Computed values

At the HSE level, N occupying the oxygen site in amorphous 1:1:2 In-Ga-Zn oxide (at an O site originally bonded to Zn at 1.96 Å, Zn at 1.97 Å, Zn at 2.12 Å, In at 2.17 Å) (remark: a learned potential made the glass; not checked against measurements, and a related check on crystals missed; a single hole may be bound too weakly; one site in one model) shows an effective correlation energy U of 0.89 eV.
At the transition-state theory on r2SCAN+rVV10 level, the etch step (*O)2(*S)SiF + HF(g) + H2O(g) → (*O)(*S)SiF2 + *OH + H2O(g) (HF breaking the Si-O back bond, with H2O as the proton's relay; S in place of one of the site's O neighbours) on α-cristobalite SiO₂(101) with 4.9 ≡Si-OH per nm² (one OH per surface Si bearing it) (1.63 nm² cell) (remark: this method missed its lab check on barriers; the products lie above the transition state) shows a log10 of the rate constant of crossing the barrier in s⁻¹ (from the adsorbed state, 25 °C) of -7.9, a log10 of the rate constant of crossing the barrier in s⁻¹ (from the adsorbed state, 250 °C) of 0.4 and a log10 of the rate constant of crossing the barrier in s⁻¹ (from the adsorbed state, 600 °C) of 4.8.
According to HSE06 on r2SCAN+rVV10 geometries, polar orthorhombic (Pca21) ZrO2 with Sn on 6.25% of the cation sites and uncompensated vacancies on 3.12% of the O sites (stress-free, one quasi-random Zr30Sn2O62 cell, uniform polarization reversal with the polar and spacer layers swapping roles) has a calculated band gap (at the transition state) of 3.42 eV.
According to r2SCAN+rVV10, Sc-doped tetragonal (P42/nmc) Hf₀.₅Zr₀.₅O₂ with Sc on 6.25% of cation sites and compensating vacancies on 1.56% of O sites (clamped to the polar phase's (001) plane at -2% biaxial strain, in its own lowest orientation, one quasi-random Hf15Zr15Sc2O63 cell) has a mean Bader charge of Sc of 2.12 e, a mean Bader charge of Hf of 2.73 e, a mean Bader charge of Zr of 2.70 e and a mean Bader charge of O of -1.36 e.
At the r2SCAN+rVV10//rev-vdW-DF2 level, the reaction 69/4 Mo3Si(s) + Mo(C6H6)2(g) → 23/4 Mo5Si3(s) + 12 Mo2C(s) + 6 H2(g) (remark: this method missed its lab check, putting depositions too far uphill) shows an electronic reaction energy of -2.80 eV, a reaction free energy with each gas at 1 bar (200 °C) of -7.38 eV, a reaction free energy with each gas at 1 bar (300 °C) of -8.02 eV and a reaction free energy with each gas at 1 bar (400 °C) of -8.68 eV.
According to RPBE//r2SCAN+rVV10, the reaction OH(surface) + 1/2 Br2(g) → Br(surface) + 1/2 O2(g) + 1/2 H2(g) on rearranged OH-bearing amorphous InGaZnO₄ slab with 0.9 Br atoms per nm² in place of OH (1.16 nm² cell) (remark: not checked against measurements; one patch of a glass that a learned potential made) has a mean reaction energy (from zero up to this coverage) of 0.78 eV.
According to PBEsol on rescaled r2SCAN geometries, a free-standing 0.66 nm thick (111) film of Rh (space group Fm-3m) (3 atomic layers, with 8 F atoms/nm² adsorbed in an ordered layer on the top face, 300 K, current along [10-1]) (remark: not checked against measurements) has a ballistic conductance per width (Fermi level shifted by -0.2 eV) of 14.5 G₀/nm, a ballistic conductance per width (Fermi level shifted by -0.1 eV) of 14.9 G₀/nm, a ballistic conductance per width (Fermi level shifted by +0.1 eV) of 12.8 G₀/nm and a ballistic conductance per width (Fermi level shifted by +0.2 eV) of 13.6 G₀/nm.
At the r2SCAN+rVV10 level, SiMe3Cl adsorbed on fluorinated monoclinic HfO2(-111), with 18.3 F per nm² (coverage 0.76 per nm², intact) (remark: the surface is metastable, as it has a lower form; a bond of the surface opens) shows a shortest bond from adsorbate Cl to surface Hf of 2.65 Å, a largest change in Si-Cl bond length on adsorption of 0.132 Å and a largest change in Si-C bond length on adsorption of -0.021 Å.
According to ωB97X-D3(BJ), the gas-phase abstraction pathway from SiHF₃ + H to SiF₃ + H₂ has a H-H distance (new bond in the second product) of 0.76 Å and a H-H Mayer bond order (new bond in the second product) of 1.00.
According to r²SCAN, W on Ga's site with added H near the interface of amorphous SiO2 on amorphous InGaZnO4 (6.1 Å into the amorphous InGaZnO4 from interface 1) (remark: one site in one model; includes a wider rearrangement of the stack; an unsure charge correction; the passivant doesn't stay bonded at the defect; not checked against measurements) has a passivation reaction energy (negative if exothermic) exchanging atoms with H2 molecules (Fermi level at mid-gap of amorphous InGaZnO4) of -1.21 eV.
According to GGA-PBEsol, 5-atom Mo cluster on a free-standing MoS₂ monolayer with 1/16 of the top-layer S atoms removed (lowest form found, unreacted with the surface) (remark: the same calculation in r2SCAN+rVV10 missed its lab check; each separated part has a vacancy of its own; rests on an intact structure that is metastable against reacting with the surface) has an energy to detach one atom as an isolated adatom of 1.23 eV and an energy to split into adsorbed clusters of 3 and 2 atoms of 1.58 eV.
According to r²SCAN, Mo-site Ag at the symmetric tilt grain boundary with (112) boundary plane and [11̄0] tilt axis in C11b MoSi₂ (most stable site, one solute atom per 0.82 nm²) has a shortest Ag-Si distance from the solute of 2.59 Å, a shortest Ag-Mo distance from the solute of 3.36 Å and a Voronoi volume of the Ag solute of 17.1 Å³.
At the scalar-relativistic r2SCAN level, an isolated pair of neutral K and Br atoms (lowest electronic state found, classical scattering by the repulsive part of the potential, Br striking K at rest, by laboratory energy) (remark: not checked against measurements) shows a nuclear stopping cross section (at 304 eV) of 568 eV Å², a nuclear stopping cross section (at 913 eV) of 983 eV Å², a nuclear stopping cross section (at 3044 eV) of 1570 eV Å² and a nuclear stopping cross section (at 9131 eV) of 2280 eV Å².
At the scalar-relativistic LDA level, an isolated system of one neutral lithium atom and one neutral silicon atom (lowest electronic state found, relative to the separate atoms) (remark: not checked against measurements) shows an interaction energy (0.05 Å apart) of 8691.0 eV, an interaction energy (0.07 Å apart) of 5571.7 eV, an interaction energy (0.1 Å apart) of 3337.5 eV, an interaction energy (0.125 Å apart) of 2351.6 eV, an interaction energy (0.15 Å apart) of 1734.1 eV and an interaction energy (0.2 Å apart) of 1042.7 eV.
According to r2SCAN+rVV10, the reaction Si-C + H2 → Si-H + H-C of one molecule with one Si-C bond in OSG (SiCOH) with a Si-CH₂-Si to Si-O-Si ratio of 1:3 (Si₃₂C₁₆O₄₈H₃₂ cell) (at one 1.86 Å bond picked as typical, with the attacked Si bonded to 2 O and 2 C, and the leaving C to 2 H and 2 Si at angles of 107°, 110° and 115° to the bond) (remark: not checked against measurements; the glass is a bond-switching model) has an energy of the molecule beside the bond before it reacts (relative to the free gas and the empty glass) of -0.05 eV.
At the r2SCAN+rVV10//rev-vdW-DF2 level, cyclo[CH(SiI)CHCHCHCH]/tetragonal WSi₂(112) (Si-terminated) (remark: the same calculation in rev-vdW-DF2 missed its lab check) shows a formation energy (against HI(g), SiH4(g), CH4(g) and H2(g)) of 3.79 eV.
At the RPBE//rev-vdW-DF2 level, *SiBr₄ → *SiBr₃ + *Br on C54-TiSi₂(111) (Si-terminated) (remark: the reactant is unbound in this method, so this means little) shows an activation barrier from the adsorbed reactant of 0.62 eV.
According to r2SCAN+rVV10, the reaction [C5H4N]* + Mo(NtBu)2(NMe2)2 → NMe2* + [C5H4N]Mo(NtBu)2(NMe2)* (Mo(NtBu)2(NMe2)2 = bis(tert-butylimido)bis(dimethylamido)molybdenum) at a full inhibitor layer of pyridine (bound by pyridine → C5H4N* + ½ H2; 4.5 per nm²), less one molecule per cell, on bare (100) face of TiN (1.78 nm² cell) (remark: not checked against measurements; from a constrained structure, not a true saddle) has a transition-state energy (relative to the separated reactants) of 3.29 eV and an activation barrier (from the adsorbed state) of 4.03 eV.
According to PBEsol on HSE06 geometries, interstitial Zr in diamond cubic Si (space group Fd-3m) (charge +1, spin 3/2, about Td symmetry, nucleus: Si with 4 Si at 2.32 to 2.35 Å, 4.84 Å from the atom with the most spin, mean of 4 alike) (remark: the isotropic part lacks core polarization) has an isotropic ²⁹Si hyperfine coupling a of -6.64 MHz and an axial ²⁹Si hyperfine coupling b (A∥ = a + 2b) of -0.46 MHz.
According to one-shot HSE06 on r2SCAN+rVV10 orbitals and geometries, an unsupported 6-cation-layer ZrO₂ (001) slab cleaved from the tetragonal P42/nmc phase (indexed on a 3.6 × 3.6 × 5.2 Å cell, in-plane lattice relaxed, with areas as cut, bare) (remark: not checked against measurements; the film left that phase as it relaxed, and what it became depends on the search; the k-mesh can miss a band edge) has an ionisation energy (mean of both faces) of 9.09 eV, an electron affinity (mean of both faces) of 3.43 eV and a calculated band gap (counting any surface states) of 5.67 eV.
According to transition-state theory on r2SCAN+rVV10, the reaction N-H* + Ru(EtCp)(NC4H4) → N-Ru(EtCp)* + pyrrole (Ru(EtCp)(NC4H4) = (ethylcyclopentadienyl)(pyrrolyl)ruthenium) on β-Si₃N₄(0001) surface with OH and NH densities of 6.0 and 6.0 nm⁻², respectively (1.50 nm² cell, gas at 10 Pa) (remark: this method missed its lab check on sticking probabilities; a higher saddle may lie on the way; other bonds change too; the saddle may be that of another motion; the slab has a lower form; with estimated vibrations) has a log10 of the prefactor of the reaction from the adsorbed state in s⁻¹ (250 °C) of 14.3 and a log10 of the rate constant of the reaction from the adsorbed state in s⁻¹ (250 °C) of -1.2.
At the HSE06 on r2SCAN+rVV10 geometries level, the P21/c monoclinic phase of ZrO₂ with Y dopants at 6.25% of cation sites and charge-neutralizing O vacancies at 1.56% of sites (clamped to the polar phase's (111) plane at +2% biaxial strain, in its own lowest orientation, one quasi-random Zr30Y2O63 cell) (remark: not checked against measurements) shows a calculated band gap (counting any defect levels) of 5.14 eV.
According to transition-state theory on HSE06-D3(BJ)//r2SCAN+rVV10, the reaction Si-H* + PH3 → Si-PH2* + H2 on Si₀.₅Ge₀.₅(100)-(2×1) with the dangling bond of each dimer atom saturated by one H (1.22 nm² cell, gas at 10 Pa) (remark: r2SCAN+rVV10 missed its lab check on sticking probabilities; one random arrangement of the alloy; with estimated vibrations) has a log10 of the rate constant of the reaction from the adsorbed state in s⁻¹ (250 °C) of -8.8.
At the r²SCAN level, an In atom (bonded to 6 O; 3.14 Å from the defect) at interstitial H (charge -1; as H on metal; nearest metals Ga at 1.9 Å, In at 2.0 Å, Zn at 2.5 Å, In at 3.0 Å and In at 3.1 Å) in amorphous In-Ga-Zn oxide (In:Ga:Zn = 2:1:1) (remark: such values missed their lab check, which had only other elements; a learned potential made the glass; usually not the lowest form at this charge) shows a quadrupole coupling C_Q of ¹¹⁵In of -101 MHz and a field-gradient asymmetry η of 0.27.